Calculations on one NO molecule in organosilicate glass (SiCOH) with CH2 as a quarter of its bridges (modelled as Si32C16O48H32) with transition-state theory on r2SCAN on r2SCAN+rVV10 geometries (remark: not checked against measurements; the glass is a bond-switching model; the search can miss sites where the gas takes an electron or reacts; uncertain by an order of magnitude or more; a real film may be far more permeable) yield a log10 of the permeability in mol/(m s Pa) (dilute gas, 25 °C, median over 5 cells) of -25.5, a log10 of the permeability in mol/(m s Pa) (dilute gas, 200 °C, median over 5 cells) of -21.6 and a log10 of the permeability in mol/(m s Pa) (dilute gas, 400 °C, median over 5 cells) of -19.6. Calculations on the reaction HF(g) → HF(surface, split or whole) on rearranged OH-terminated amorphous SiO2 after adsorption of 5.5 HF/nm² (surface unit cell of 1.45 nm²) with HSE06//r2SCAN+rVV10 (remark: not checked against measurements; a rebuilt layer, which a real surface needn't reach; one patch of a glass that a learned potential made) yield a mean reaction energy (from zero up to this coverage) of -0.74 eV and a mean reaction energy (from 4.1 per nm² up to this coverage) of -0.43 eV. With ωB97X-D3(BJ), we obtain for the oxidative addition reaction RhCl(PF3) + H2O → RhH(OH)Cl(PF3) in the gas phase an activation entropy at 298 K and 1 bar (from separated reactants, singlet path) of -154.8 J/(mol K) and a zero-point contribution to the activation enthalpy (from separated reactants, singlet path) of -0.6 kJ/mol. Calculations on the loss of one H atom from adsorbed CH2CHC(O)CCHC to the Mo(110) surface, leaving CHCHC(O)CCHC* and H* with rev-vdW-DF2 yield a C-H distance in the transition state (breaking bond) of 1.48 Å, a magnitude of the transition state's imaginary frequency (rigid slab) of 1001 cm-1, a net Bader charge on the adsorbate in the transition state of -2.95 e and a zero-point correction to the forward barrier of -0.16 eV. Calculations on an O atom (bonded to 3 Ga; 2.92 Å from the defect) at interstitial H (charge -1; as H on metal; nearest metals Ga at 1.7 Å, Ga at 1.8 Å, Ga at 2.6 Å, Ga at 3.2 Å and Ga at 3.4 Å) in glassy Ga2O3 with HSE06 on r2SCAN geometries (remark: such values missed their lab check; a learned potential made the glass; usually not the lowest form at this charge) yield a quadrupole coupling C_Q of ¹⁷O of 6.66 MHz. Calculations on the gas-phase reaction AlCl3 → AlCl2 + Cl with ωB97M-V//PBE0-D3(BJ) (remark: not checked against measurements) yield a reaction enthalpy at 298 K of 487.8 kJ/mol. With LAK on r2SCAN geometries, we obtain for an O atom (bonded to 2 In and 2 Zn; 2.93 Å from the defect) at interstitial H (charge -1; as a hydroxyl; nearest metals Zn at 2.3 Å, Zn at 2.3 Å, Zn at 2.6 Å, Zn at 2.7 Å and Zn at 2.9 Å) in a-In-Zn-O (cation ratio In:Zn = 1:5) (remark: such values missed their lab check; a learned potential made the glass; it may ionize in a larger cell; metals trap two of the electrons, and in HSE06 such forms are almost never as stable as charge +1) a quadrupole coupling C_Q of ¹⁷O of -1.74 MHz. With transition-state theory on optB88-vdW//r2SCAN+rVV10, we obtain for the reaction MoO2Br2 → MoO2Br* + Br* at a full inhibitor layer of bis(dimethylamino)dimethylsilane (bound by SiMe2(NMe2)2 → SiC4H12N* + C2H6N*; 1.1 per nm²) on bare TiN(100) (1.78 nm² cell, gas at 10 Pa) (remark: not checked against measurements; from a constrained structure, not a true saddle; the product can fall back, so it assumes a further step that takes 1 s; with estimated vibrations) a log10 of the net rate per site in s⁻¹, ignoring competing reactions (250 °C) of 2.2, a log10 of the net rate per site in s⁻¹, ignoring competing reactions (400 °C) of 2.0 and a log10 of the net rate per site in s⁻¹, ignoring competing reactions (550 °C) of 1.8. With HSE06-D3(BJ)//r2SCAN+rVV10, we obtain for the reaction [C5HF6O2]* + Mo(CO)6 → [C5HF6O2]Mo(CO)5* + CO at a full inhibitor layer of hexafluoroacetylacetone (enol) (bound by Hhfac + OH* → C5HO2F6* + H2O; 2.7 per nm²) on amorphous Al2O3 surface bearing 7.2 OH groups per nm² (1.11 nm² surface unit cell) (remark: not checked against measurements; one patch of a glass that a learned potential made; the slab has a lower form) a reaction energy (from the separated reactants to the adsorbed products) of 0.95 eV and a reaction energy (from the separated reactants to the separated products) of 1.11 eV. With CCSD(T)//ωB97X-D3(BJ), we obtain for the gas-phase dissociative electron attachment e⁻ + MoMeF4 → MoMeF3⁻ + F (remark: not checked against measurements) a thermochemical threshold energy at 0 K of 2.73 eV. With r2SCAN+rVV10//rev-vdW-DF2, we obtain for an adlayer of SiF on Si-terminated NbSi2(10-12) (1.53 nm² cell) (remark: not checked against measurements) a mean formation energy per adsorbate (0.7 per nm², against HF(g), SiH4(g) and H2(g)) of -1.92 eV, a mean formation energy per adsorbate (2.0 per nm², against HF(g), SiH4(g) and H2(g)) of -1.98 eV, a mean formation energy per adsorbate (3.9 per nm², against HF(g), SiH4(g) and H2(g)) of -1.90 eV, a mean formation energy per adsorbate (7.8 per nm², against HF(g), SiH4(g) and H2(g)) of -1.64 eV and a mean formation energy per adsorbate (9.8 per nm², against HF(g), SiH4(g) and H2(g)) of -1.48 eV. With a collision-limit estimate on ωB97M(2)//PBE0-D3(BJ), we obtain for the gas-phase reaction Pt(guan)2 → Pt(guan) + guan (guan: N,N'-diisopropyl-2-dimethylamidoguanidinato) (remark: not checked against measurements) a log10 of an upper bound on the high-pressure rate constant in s⁻¹ (200 °C) of -30.4, a log10 of an upper bound on the high-pressure rate constant in s⁻¹ (300 °C) of -21.2 and a log10 of an upper bound on the high-pressure rate constant in s⁻¹ (400 °C) of -14.7.